Relaxed structures from a DFT study of a Si dangling bond (backed by three Si) near the interface of HfSiO4 on Si(001)

They can include metastable forms and reference structures, such as a clean host or a free molecule. Learned potentials proposed many of the starting structures, and made any amorphous part.

A reaction's end (FH5Hf19O88Si123), relaxed in HSE06:
236
Lattice="10.8885 0 0 0 10.8885 0 -1.2979 0.0441 32.6726" pbc="T T T"
O 1.189 3.954 0.1
O 3.591 6.828 0.096
O 9.246 1.441 0.165
Si 0.239 5.242 0.475
Si 4.82 5.785 0.453
Si 5.619 10.261 0.462
Si 8.102 2.511 0.64
Si 7.421 8.673 0.649
Si 10.346 0.358 0.706
Si 2.547 7.937 0.738
Si 2.268 2.905 0.769
Si 9.316 4.2 1.739
Si 6.473 1.256 1.773
Si 6.442 6.891 1.807
Si 3.835 4.17 1.92
Si 3.835 9.546 1.865
Si 9.179 9.591 1.902
Si 1.032 1.429 2.059
Si 1.094 6.747 2.072
Si 7.879 5.509 3.095
Si 2.46 0.015 3.238
Si 5.184 2.704 3.157
Si 10.549 8.194 3.232
Si 7.844 0.049 3.288
Si 10.567 2.867 3.294
Si 5.115 8.17 3.287
Si 2.496 5.451 3.394
Si 6.552 4.109 4.5
Si 3.797 1.407 4.579
Si 9.211 1.451 4.605
Si 9.179 6.839 4.569
Si 1.07 9.548 4.574
Si 6.488 9.556 4.623
Si 1.067 4.124 4.687
Si 3.81 6.853 4.701
Si 10.601 0.059 5.913
Si 5.206 5.454 5.938
Si 5.134 0.048 5.959
Si 2.432 2.733 5.978
Si 7.866 2.795 5.955
Si 10.564 5.513 5.959
Si 2.412 8.222 5.988
Si 7.851 8.193 5.962
Si 1.06 1.383 7.33
Si 6.504 1.42 7.296
Si 3.808 4.123 7.29
Si 9.226 4.142 7.33
Si 6.516 6.826 7.34
Si 1.039 6.863 7.316
Si 3.775 9.587 7.339
Si 9.237 9.58 7.272
Si 7.87 0.044 8.629
Si 2.428 5.491 8.629
Si 2.416 0.045 8.706
Si -0.299 2.766 8.675
Si 5.157 2.779 8.654
Si 7.876 5.487 8.709
Si -0.308 8.233 8.654
Si 5.138 8.205 8.68
Si 3.805 1.436 10.011
Si 9.199 1.4 10.013
Si 1.089 4.14 10.009
Si 3.754 6.844 10.026
Si 9.237 6.882 10.028
Si 1.044 9.557 10.043
Si 6.526 9.579 10.018
Si 6.494 4.122 10.051
Si -0.273 5.518 11.347
Si -0.335 0.036 11.361
Si 5.168 0.079 11.353
Si 7.833 2.733 11.4
Si 2.476 2.809 11.37
Si 5.123 5.499 11.386
Si 2.4 8.195 11.406
Si 7.873 8.22 11.401
Si 1.083 1.409 12.616
Si 9.229 4.149 12.642
Si 6.478 6.861 12.736
Si 3.807 9.604 12.672
Si 6.465 1.395 12.821
Si 3.813 4.151 12.807
Si 1.046 6.834 12.795
Si 9.213 9.59 12.779
Si -0.248 2.793 13.909
Si 2.423 0.067 13.982
Si 7.831 5.43 14.021
Si -0.34 8.201 14.137
Si 5.151 8.303 14.074
Si 5.137 2.783 14.225
Si 2.447 5.509 14.169
Si 7.826 10.904 14.174
Si 9.287 1.488 15.265
Si 1.04 4.073 15.398
Si 9.061 6.859 15.4
Si 1.129 9.589 15.378
Si 3.648 1.409 15.481
Si 3.842 6.939 15.461
Si 6.585 4.115 15.567
Si 6.49 9.537 15.629
Si -0.159 0.224 16.561
Si -0.525 5.336 16.55
Si 5.597 5.958 16.636
Si 8.342 2.994 16.79
Si 2.721 8.55 16.797
Si 4.874 10.814 16.8
Si 1.99 2.461 16.858
Si 7.324 7.637 16.859
O 9.346 4.233 17.212
O 0.874 1.296 17.319
O 3.828 9.664 17.502
H 9.954 10.372 17.585
O 0.29 6.204 17.652
H 4.984 5.576 17.924
O 5.349 0.822 18.096
O 8.224 2.072 18.1
O 2.371 2.962 18.348
O 2.083 8.196 18.263
O 7.726 7.782 18.428
Hf 0.611 7.125 19.308
F 6.861 5.552 19.358
O 3.172 0.637 19.631
Si 4.805 0.983 19.602
O -0.304 0.385 19.831
H 6.016 5.359 19.782
O 9.943 8.483 19.802
Hf 8.863 1.673 19.943
Hf 3.212 9.404 19.882
Hf 1.558 2.106 19.987
O 9.81 5.833 20
O 4.192 7.718 20.037
O -0.089 3.23 20.149
O 5.12 2.427 20.241
O 2.03 6.179 20.249
O 7.527 0.348 20.285
O 4.498 5.053 20.283
Hf 8.198 7.213 20.291
O 1.295 9.162 20.34
O 8.359 3.563 20.499
Si -0.213 9.782 20.51
O 5.219 10.516 20.453
Si 9.732 4.345 20.733
Si 3.568 6.371 20.711
Si 4.299 3.598 21.04
O 2.746 3.224 21.061
O 7.583 8.924 21.228
Si 6.643 10.322 21.417
O 7.034 6.226 21.77
O 1.41 0.955 21.877
O 3.193 9.761 22.042
O 9.349 1.611 22.102
O -0.587 9.865 22.073
O 9.994 4.704 22.298
O 3.648 6.596 22.282
O 9.283 7.311 22.313
O 4.93 3.864 22.53
O 6.939 0.527 22.634
O 5.753 9.222 22.598
Si 2.682 0.289 22.704
O 3.831 1.364 22.92
Si 8.034 1.632 23.114
Si 9.682 6.015 23.209
Hf 7.36 7.972 23.166
Hf -0.17 0.371 23.306
O 7.351 3.067 23.385
Hf 6.596 5.017 23.404
Hf 4.166 8.182 23.355
O 5.748 6.963 23.944
O 2.124 7.978 24.038
O 8.304 5.854 24.088
O 0.08 6.192 24.144
O 1.861 10.884 24.083
Hf 4.572 2.666 24.227
O 8.92 0.962 24.344
O 7.899 9.092 24.646
Si 1.359 6.812 24.882
O 5.649 1.27 25.038
O -0.216 10.021 24.96
O 5.629 4.355 25.199
O 2.445 5.653 25.231
O 3.983 9.223 25.187
O 3.01 3.109 25.347
Hf 1.748 9.431 25.723
Hf 8.87 10.29 25.792
Si 2.529 4.382 26.226
O 0.963 7.677 26.188
Si 5.914 1.073 26.595
Si 4.523 9.264 26.717
O 7.452 0.652 26.911
O 1.075 4.268 26.95
O -1.057 1.169 26.961
O 5.636 8.151 27.087
O 5.068 10.716 27.125
O 1.216 10.651 27.2
O 5.646 2.473 27.315
Hf 5.712 4.403 27.251
O 8.983 9.159 27.415
O 3.591 4.599 27.463
O 3.151 9.1 27.538
Si 0.213 0.773 27.822
O 7.629 4.712 27.755
O 1.124 2.012 28.416
Si 5.791 7.644 28.642
Hf 8.413 1.088 28.672
O 5.182 6.136 28.669
Hf 0.598 4.091 28.792
O 9.572 3.203 28.891
Si 8.473 8.885 28.912
Si 8.65 4.589 29
O 7.375 7.683 29.012
O 3.518 0.839 29.091
O -0.92 5.598 29.08
O -0.584 0.288 29.182
O 7.85 10.264 29.469
Si 2.294 1.691 29.602
O 5.26 3.807 29.552
O 4.896 8.556 29.605
Hf 3.675 5.036 29.725
O 1.618 5.712 29.657
Hf 3.346 9.774 29.689
O 7.184 2.071 29.781
O -1.091 8.501 29.834
O 2.402 3.304 29.905
O 1.607 8.788 29.943
O 7.73 4.54 30.342
Si 6.558 3.388 30.434
Hf 0.172 7.015 30.416
O 1.556 0.68 30.637
Hf 0.181 10.104 30.758
O 3.964 5.385 31.612
O 3.844 10.265 31.585
O -0.952 6.108 31.743
O 6.117 3.182 31.964
H 6.551 8.316 31.955
O 0.404 8.428 32.069
O -1.051 10.79 32.069
H 1.669 2.252 32.344

A reaction's end (FH5Hf19O88Si123), relaxed in HSE06:
236
Lattice="10.8885 0 0 0 10.8885 0 -1.2979 0.0441 32.6726" pbc="T T T"
O 1.208 3.946 0.096
O 3.607 6.826 0.101
O 9.259 1.436 0.164
Si 4.834 5.779 0.447
Si 0.255 5.231 0.476
Si 5.632 10.253 0.46
Si 8.116 2.506 0.641
Si 7.437 8.665 0.644
Si 10.358 0.353 0.711
Si 2.557 7.931 0.735
Si 2.286 2.894 0.765
Si 9.336 4.188 1.743
Si 6.492 1.244 1.773
Si 6.461 6.88 1.802
Si 3.855 4.16 1.914
Si 3.851 9.535 1.864
Si 9.195 9.58 1.901
Si 1.051 1.421 2.06
Si 1.112 6.735 2.072
Si 7.9 5.499 3.093
Si 2.481 0.005 3.237
Si 5.205 2.694 3.154
Si 10.569 8.183 3.23
Si 7.863 0.037 3.289
Si 10.59 2.857 3.298
Si 5.136 8.158 3.285
Si 2.518 5.438 3.392
Si 6.577 4.095 4.497
Si 3.822 1.394 4.578
Si 9.236 1.435 4.605
Si 9.204 6.826 4.568
Si 1.095 9.533 4.572
Si 6.511 9.54 4.623
Si 1.093 4.111 4.688
Si 3.836 6.836 4.701
Si 10.628 0.042 5.913
Si 5.234 5.436 5.938
Si 5.16 0.034 5.959
Si 2.459 2.718 5.979
Si 7.891 2.781 5.953
Si 10.59 5.5 5.959
Si 2.438 8.207 5.985
Si 7.878 8.178 5.962
Si 1.09 1.363 7.329
Si 6.533 1.403 7.295
Si 3.84 4.102 7.292
Si 9.255 4.125 7.328
Si 1.069 6.846 7.316
Si 6.548 6.807 7.339
Si 3.804 9.569 7.338
Si 9.268 9.562 7.273
Si 7.902 0.026 8.627
Si 2.462 5.474 8.625
Si 2.447 0.025 8.708
Si -0.268 2.748 8.67
Si 5.189 2.758 8.66
Si 7.91 5.468 8.71
Si -0.274 8.216 8.659
Si 5.171 8.186 8.675
Si 3.841 1.408 10.018
Si 9.234 1.38 10.01
Si 1.127 4.116 10
Si 3.791 6.824 10.023
Si 9.275 6.86 10.031
Si 6.562 9.556 10.011
Si 6.528 4.103 10.053
Si 1.082 9.537 10.05
Si -0.225 5.493 11.342
Si -0.298 0.02 11.362
Si 5.203 0.041 11.357
Si 7.869 2.71 11.398
Si 2.511 2.788 11.368
Si 5.157 5.482 11.388
Si 2.446 8.172 11.411
Si 7.909 8.202 11.398
Si 1.123 1.39 12.619
Si 9.278 4.123 12.63
Si 6.514 6.847 12.735
Si 3.855 9.565 12.696
Si 6.502 1.362 12.812
Si 3.847 4.131 12.806
Si 1.101 6.802 12.794
Si 9.252 9.569 12.777
Si -0.205 2.775 13.915
Si 2.467 0.047 13.983
Si 7.885 5.419 13.992
Si -0.284 8.178 14.115
Si 5.202 8.264 14.119
Si 5.167 2.747 14.206
Si 2.495 5.482 14.19
Si 7.862 10.881 14.175
Si 9.331 1.455 15.259
Si 1.08 4.047 15.415
Si 9.126 6.839 15.373
Si 1.179 9.554 15.365
Si 3.687 1.387 15.488
Si 6.648 4.068 15.505
Si 3.891 6.891 15.523
Si 6.545 9.528 15.66
Si -0.126 0.173 16.546
Si -0.491 5.321 16.553
Si 5.735 5.915 16.602
Si 8.382 2.969 16.767
Si 7.398 7.6 16.83
Si 2.757 8.536 16.815
Si 4.907 10.801 16.821
Si 2.01 2.42 16.87
O 9.371 4.215 17.199
O 0.902 1.242 17.299
O 3.864 9.646 17.507
H 2.782 5.627 17.559
H 9.991 10.32 17.574
O 0.265 6.232 17.655
H 2.951 5.053 18.002
O 5.336 0.826 18.118
O 8.218 2.067 18.083
F 5.462 5.495 18.122
O 2.087 8.211 18.271
O 2.344 2.916 18.372
O 7.659 7.558 18.448
Hf 0.564 7.192 19.3
O 3.132 0.635 19.632
Si 4.759 1.002 19.613
O -0.339 0.457 19.832
O 9.893 8.57 19.77
Hf 3.185 9.414 19.91
Hf 8.812 1.735 19.952
Hf 1.491 2.082 20.005
O 9.792 5.892 19.997
O -0.135 3.261 20.143
O 4.117 7.728 20.138
O 5.051 2.447 20.246
O 7.48 0.403 20.301
O 4.257 5.041 20.322
Hf 8.214 7.288 20.338
O 1.248 9.229 20.316
O 8.314 3.646 20.45
O 1.893 6.283 20.358
Si -0.251 9.85 20.503
O 5.18 10.538 20.474
Si 9.704 4.398 20.714
Si 3.46 6.374 20.781
Si 4.203 3.606 21.042
O 2.668 3.145 21.12
O 7.567 8.985 21.25
Si 6.604 10.365 21.438
O 7.034 6.23 21.652
O 1.363 0.937 21.897
O 9.315 1.653 22.106
O 3.146 9.765 22.066
O -0.64 9.905 22.062
O 9.955 4.742 22.285
O 9.27 7.362 22.325
O 3.566 6.585 22.358
O 4.883 3.862 22.525
O 5.724 9.247 22.608
Si 2.641 0.294 22.731
O 6.905 0.562 22.655
O 3.8 1.352 22.953
Si 8.005 1.665 23.122
Si 9.646 6.044 23.205
Hf 7.332 8.002 23.18
Hf -0.207 0.387 23.32
Hf 6.543 5.036 23.322
Hf 4.119 8.2 23.343
O 7.331 3.108 23.365
O 5.727 6.963 23.887
O 8.239 5.902 24.039
O 2.068 8.002 24.052
O 1.819 10.897 24.11
Hf 4.548 2.683 24.224
O 0.025 6.204 24.167
O 8.889 0.991 24.352
O 7.845 9.122 24.657
Si 1.316 6.824 24.891
O 5.66 1.309 25.03
O -0.259 10.026 24.963
O 5.616 4.381 25.171
O 2.405 5.667 25.231
O 3.955 9.213 25.184
O 2.99 3.125 25.349
Hf 1.718 9.432 25.736
Hf 8.836 10.314 25.802
Si 2.507 4.396 26.225
O 0.928 7.681 26.206
Si 5.894 1.1 26.59
Si 4.504 9.277 26.71
O 7.426 0.672 26.929
O 9.809 1.173 26.97
O 1.058 4.273 26.957
O 5.625 8.172 27.083
O 5.039 10.738 27.093
Hf 5.7 4.427 27.216
O 1.181 10.639 27.22
O 5.617 2.5 27.308
O 8.96 9.178 27.421
O 3.579 4.62 27.454
O 3.137 9.113 27.54
O 7.616 4.719 27.743
Si 0.188 0.777 27.833
O 1.11 2.013 28.415
Si 5.778 7.654 28.636
Hf 8.392 1.095 28.687
O 5.174 6.145 28.654
Hf 0.582 4.092 28.797
O 9.553 3.208 28.893
Si 8.457 8.895 28.918
Si 8.633 4.597 28.992
O 7.361 7.691 29.009
O 3.518 0.845 29.081
O -0.936 5.604 29.076
O -0.605 0.303 29.199
O 7.833 10.269 29.484
Si 2.29 1.693 29.59
O 5.243 3.813 29.563
O 4.881 8.561 29.602
Hf 3.669 5.041 29.713
O 1.603 5.711 29.66
Hf 3.334 9.783 29.69
O 7.163 2.079 29.791
O -1.102 8.506 29.834
O 2.392 3.305 29.898
O 1.599 8.783 29.94
O 7.713 4.553 30.334
Si 6.543 3.401 30.439
Hf 0.161 7.013 30.411
O 1.562 0.667 30.621
Hf 0.178 10.098 30.753
O 3.967 5.388 31.601
O 3.848 10.267 31.585
O -0.951 6.098 31.744
O 6.125 3.192 31.976
H 6.57 8.309 31.95
O 0.408 8.419 32.069
O -1.038 10.783 32.077
H 1.683 2.238 32.34
